Q: What does r2SCAN+U+rVV10 give for RbLiMnI<sub>4</sub> [No. 82]?
A: The density-of-states mass of conduction electrons is 1.6 mₑ, the electron effective density of states (Nc) at 300 K is 5e+19 per cm³, the energy separation to the next conduction band of the same spin is 0.14 eV, the effective mass of holes is 15 mₑ, the effective hole mass for density of states calculations is 9.4 mₑ and the effective valence band density of states (300 K) is 7.2e+20 per cm³.

Q: What does r2SCAN+rVV10 give for C<sub>15</sub>H<sub>15</sub>MnN<sub>4</sub>O<sub>5</sub> [No. 2]?
A: The density-of-states mass of conduction electrons is 6.7 mₑ, the electron effective density of states (Nc) at 300 K is 4.4e+20 per cm³, the energy difference between the first and second conduction bands is 0.00 eV, the effective mass of holes is 45 mₑ, the effective hole mass for density of states calculations is 17 mₑ and the effective valence band density of states (300 K) is 1.8e+21 per cm³.

Q: What does r2SCAN give for BaCu(SeO3)2 [C2/c]?
A: The density-of-states mass of conduction electrons is 15 mₑ, the electron effective density of states (Nc) at 300 K is 1.4e+21 per cm³, the energy separation to the next conduction band of the same spin is 0.00 eV, the effective hole mass for density of states calculations is 14 mₑ, the effective valence band density of states (300 K) is 1.4e+21 per cm³ and the VB1–VB2 splitting in the spin channel of the VBM is 0.00 eV.

Task: estimate the r2SCAN+U result for Sr2CoReO6 [P2_1/c].
Answer: density-of-states mass of conduction electrons 6.0 mₑ, electron effective density of states (Nc) at 300 K 3.7e+20 per cm³, energy separation to the next conduction band of the same spin 0.00 eV, energy distance to the bottom of the conduction band of opposite spin 0.33 eV, effective mass of holes 1.8 mₑ and effective hole mass for density of states calculations 3.4 mₑ

Task: estimate the r2SCAN+rVV10 result for Tl<sub>3</sub>NpPu<sub>2</sub>Te<sub>6</sub> [No. 12].
Answer: density-of-states mass of conduction electrons 11 mₑ, electron effective density of states (Nc) at 300 K 8.9e+20 per cm³, energy separation to the next conduction band of the same spin 0.00 eV, effective mass of holes 0.67 mₑ, effective hole mass for density of states calculations 0.60 mₑ and effective valence band density of states (300 K) 1.2e+19 per cm³

Q: What does r2SCAN+U give for K<sub>2</sub>Co(HPO<sub>3</sub>)<sub>2</sub>·2H<sub>2</sub>O [No. 12]?
A: The density-of-states mass of conduction electrons is 26 mₑ, the electron effective density of states (Nc) at 300 K is 3.3e+21 per cm³, the energy separation to the next conduction band of the same spin is 0.97 eV, the effective mass of holes is 4.4 mₑ, the effective hole mass for density of states calculations is 10 mₑ and the effective valence band density of states (300 K) is 7.9e+20 per cm³.

Q: What does r2SCAN+rVV10 give for CsNaPaS<sub>3</sub> [No. 11]?
A: The density-of-states mass of conduction electrons is 5.9 mₑ, the electron effective density of states (Nc) at 300 K is 3.6e+20 per cm³, the energy separation to the next conduction band of the same spin is 0.00 eV, the energy distance to the bottom of the conduction band of opposite spin is 0.34 eV, the effective mass of holes is 18 mₑ and the effective hole mass for density of states calculations is 12 mₑ.

Q: What does r2SCAN+rVV10 give for Ba<sub>2</sub>ZrOSe<sub>3</sub> [No. 71]?
A: The density-of-states mass of conduction electrons is 0.70 mₑ, the electron effective density of states (Nc) at 300 K is 1.5e+19 per cm³, the energy difference between the first and second conduction bands is 0.57 eV, the effective mass of holes is 0.60 mₑ, the effective hole mass for density of states calculations is 0.69 mₑ and the effective valence band density of states (300 K) is 1.4e+19 per cm³.

Q: What does r2SCAN+rVV10 give for CaLa2Se4 [Fd-3m]?
A: The density-of-states mass of conduction electrons is 1.0 mₑ, the electron effective density of states (Nc) at 300 K is 2.6e+19 per cm³, the energy difference between the first and second conduction bands is 0.00 eV, the effective mass of holes is 1.9 mₑ, the effective hole mass for density of states calculations is 6.0 mₑ and the effective valence band density of states (300 K) is 3.7e+20 per cm³.

Task: estimate the r2SCAN+U result for Mg<sub>2</sub>MnTaO<sub>6</sub> [No. 1].
Answer: density-of-states mass of conduction electrons 1.3 mₑ, electron effective density of states (Nc) at 300 K 3.8e+19 per cm³, energy separation to the next conduction band of the same spin 2.75 eV, energy distance to the bottom of the conduction band of opposite spin 1.88 eV, effective mass of holes 2.0 mₑ and effective hole mass for density of states calculations 1.5 mₑ

Q: What does r2SCAN+U give for NbV<sub>5</sub>(PO<sub>4</sub>)<sub>6</sub> [No. 1]?
A: The density-of-states mass of conduction electrons is 19 mₑ, the electron effective density of states (Nc) at 300 K is 2e+21 per cm³, the energy separation to the next conduction band of the same spin is 0.01 eV, the energy distance to the bottom of the conduction band of opposite spin is 0.03 eV, the effective hole mass for density of states calculations is 17 mₑ and the effective valence band density of states (300 K) is 1.8e+21 per cm³.

Task: estimate the r2SCAN result for Y2Si2O7 [P21/m].
Answer: density-of-states mass of conduction electrons 0.50 mₑ, electron effective density of states (Nc) at 300 K 8.8e+18 per cm³, energy difference between the first and second conduction bands 0.44 eV, effective mass of holes 5.6 mₑ, effective hole mass for density of states calculations 6.9 mₑ and effective valence band density of states (300 K) 4.6e+20 per cm³

Task: estimate the r2SCAN+rVV10 result for MgSe [P63/m].
Answer: density-of-states mass of conduction electrons 0.28 mₑ, electron effective density of states (Nc) at 300 K 3.7e+18 per cm³, energy difference between the first and second conduction bands 0.91 eV, effective mass of holes 3.7 mₑ, effective hole mass for density of states calculations 9.2 mₑ and effective valence band density of states (300 K) 7e+20 per cm³

Q: What does r2SCAN+U+rVV10 give for HgMnI2 [R-3m]?
A: The density-of-states mass of conduction electrons is 3.7 mₑ, the electron effective density of states (Nc) at 300 K is 1.8e+20 per cm³, the energy separation to the next conduction band of the same spin is 0.39 eV, the effective mass of holes is 1.6 mₑ, the effective hole mass for density of states calculations is 5.0 mₑ and the effective valence band density of states (300 K) is 2.8e+20 per cm³.

Task: estimate the r2SCAN+rVV10 result for C<sub>8</sub>H<sub>14</sub>Cl<sub>2</sub>N<sub>10</sub> [No. 2].
Answer: density-of-states mass of conduction electrons 3.2 mₑ, electron effective density of states (Nc) at 300 K 1.4e+20 per cm³, energy difference between the first and second conduction bands 2.03 eV, effective mass of holes 3.2 mₑ, effective hole mass for density of states calculations 5.0 mₑ and effective valence band density of states (300 K) 2.8e+20 per cm³

Q: What does r2SCAN+rVV10 give for Na<sub>3</sub>Pu<sub>2</sub>SbTe<sub>6</sub> [No. 12]?
A: The density-of-states mass of conduction electrons is 6.4 mₑ, the electron effective density of states (Nc) at 300 K is 4.1e+20 per cm³, the energy separation to the next conduction band of the same spin is 0.00 eV, the energy distance to the bottom of the conduction band of opposite spin is 0.00 eV, the effective mass of holes is 34 mₑ and the effective hole mass for density of states calculations is 13 mₑ.